First-principles data

Formula & Case & Theory & Remark & Result \\
\hline
oxygen-vacancy–hydrogen complex near the interface of an amorphous SiO2 film on amorphous InGaZnO4 & 0.7 angstroms inside the InGaZnO4 (amorphous) from interface 2 & HSE06 & one site in one model; a lower structure may be missing; the passivant doesn't stay bonded at the defect; includes a wider rearrangement of the stack; its depth differs with its charge; not checked against measurements & binding energy (positive if bound) relative to a free H atom (Fermi level at the VBM of amorphous InGaZnO4) 5.36 eV; binding energy (positive if bound) relative to a free H atom (Fermi level at mid-gap of amorphous InGaZnO4) 4.05 eV; binding energy (positive if bound) relative to a free H atom (Fermi level at the CBM of amorphous InGaZnO4) 2.74 eV \\
oxygen-vacancy–hydrogen complex near the interface of an amorphous Al2O3 film on amorphous InGaZnO4 & 2.0 angstroms inside the Al2O3 (amorphous) from interface 1 & HISS & one site in one model; a lower structure may be missing; the passivant doesn't stay bonded at the defect; its depth differs with its charge; not checked against measurements & binding energy (positive if bound) relative to a free H atom (charge +2 before and after) 1.87 eV \\
oxygen-vacancy–hydrogen complex near the interface of an amorphous HfO2 film on amorphous InGa3Zn2O8 & 1.4 angstroms inside the InGa3Zn2O8 (amorphous) from interface 1 & r²SCAN & one site in one model; includes a wider rearrangement of the stack; a lower structure may be missing; the passivant doesn't stay bonded at the defect; its depth differs with its charge; not checked against measurements & binding energy (positive if bound) relative to a free H atom (Fermi level at the VBM of amorphous InGa3Zn2O8) 4.55 eV; binding energy (positive if bound) relative to a free H atom (Fermi level at mid-gap of amorphous InGa3Zn2O8) 3.70 eV; binding energy (positive if bound) relative to a free H atom (Fermi level at the CBM of amorphous InGa3Zn2O8) 2.84 eV \\
oxygen-vacancy–hydrogen complex near the interface of an amorphous Al2O3 film on amorphous InGa3Zn2O8 & 0.7 angstroms inside the Al2O3 (amorphous) from interface 1 & HISS & one site in one model; a lower structure may be missing; the passivant doesn't stay bonded at the defect; includes a wider rearrangement of the stack; not checked against measurements & binding energy (positive if bound) relative to a free H atom (Fermi level at the VBM of amorphous InGa3Zn2O8) 6.84 eV; binding energy (positive if bound) relative to a free H atom (Fermi level at mid-gap of amorphous InGa3Zn2O8) 4.94 eV; binding energy (positive if bound) relative to a free H atom (Fermi level at the CBM of amorphous InGa3Zn2O8) 3.03 eV \\
an O vacancy with added H near the interface of amorphous Al2O3 on amorphous In3GaZn2O8 & 1.3 Å into the amorphous Al2O3 from interface 1 & r²SCAN & one site in one model; a nearby site is lower; a lower state of another sort isn't counted; a lower structure may be missing; the passivant doesn't stay bonded at the defect; includes a wider rearrangement of the stack; its depth differs with its charge; not checked against measurements & binding energy (positive if bound) relative to a free H atom (Fermi level at the VBM of amorphous In3GaZn2O8) 5.23 eV; binding energy (positive if bound) relative to a free H atom (Fermi level at mid-gap of amorphous In3GaZn2O8) 4.64 eV; binding energy (positive if bound) relative to a free H atom (Fermi level at the CBM of amorphous In3GaZn2O8) 4.05 eV \\
extra H atom at the dangling bond of a C atom bound to three Si atoms near the interface of SiO2 on the (0001) and (000-1) faces of 4H-SiC & d = 0.9 Å into 4H-SiC, interface 2: SiO2/C-face 4H-SiC(000-1) & r²SCAN & one site in one model; a lower structure may be missing; the same calculation in HSE06 missed its lab check & binding energy (positive if bound) relative to a free H atom (charge 0 before and after) 4.28 eV; binding energy (positive if bound) relative to a free H atom (Fermi level at the VBM of 4H-SiC) 4.28 eV; binding energy (positive if bound) relative to a free H atom (Fermi level at mid-gap of 4H-SiC) 4.28 eV; binding energy (positive if bound) relative to a free H atom (Fermi level at the CBM of 4H-SiC) 3.17 eV \\
Si dangling bond (backed by three Si) with added H near the interface of nitrided SiO2 on Si(001) & 1.4 Å from interface 1 on the Si side & r²SCAN & one site in one model; a lower structure may be missing; the same calculation in HSE06 missed its lab check & binding energy (positive if bound) relative to a free H atom (charge 0 before and after) 3.48 eV; binding energy (positive if bound) relative to a free H atom (Fermi level at the VBM of Si) 3.48 eV; binding energy (positive if bound) relative to a free H atom (Fermi level at mid-gap of Si) 3.48 eV; binding energy (positive if bound) relative to a free H atom (Fermi level at the CBM of Si) 3.28 eV \\
Al_Zn-H complex near the a-HfO2/a-InGaZn4O7 interface & 2.3 angstroms inside the InGaZn4O7 (amorphous) from interface 1 & r²SCAN & one site in one model; not checked against measurements & binding energy (positive if bound) relative to a free H atom (Fermi level at the VBM of amorphous InGaZn4O7) 4.14 eV; binding energy (positive if bound) relative to a free H atom (Fermi level at mid-gap of amorphous InGaZn4O7) 3.48 eV; binding energy (positive if bound) relative to a free H atom (Fermi level at the CBM of amorphous InGaZn4O7) 2.82 eV \\
indium-vacancy–hydrogen complex near the interface of an amorphous HfO2 film on amorphous In3GaZn2O8 & 3.2 angstroms inside the In3GaZn2O8 (amorphous) from interface 1 & HSE06 & one site in one model; includes a wider rearrangement of the stack; not checked against measurements & binding energy (positive if bound) relative to a free H atom (charge +1 before and after) 4.35 eV; binding energy (positive if bound) relative to a free H atom (charge 0 before and after) 4.65 eV \\
hydrogen-decorated oxygen vacancy close to the a-Al2O3/bixbyite-In2O3(001) interface & in bixbyite In2O3, 4.7 Å from interface 1 & HSE06 & one site in one model; the passivant doesn't stay bonded at the defect; its depth differs with its charge; not checked against measurements & binding energy (positive if bound) relative to a free H atom (Fermi level at the VBM of bixbyite In2O3) 4.60 eV; binding energy (positive if bound) relative to a free H atom (Fermi level at mid-gap of bixbyite In2O3) 3.30 eV \\
oxygen-vacancy–hydrogen complex near the interface of an amorphous Al2O3 film on amorphous InGaZn4O7 & 1.0 angstroms inside the InGaZn4O7 (amorphous) from interface 1 & r²SCAN & one site in one model; not checked against measurements & binding energy (positive if bound) relative to a free H atom (charge +1 before and after) 3.40 eV \\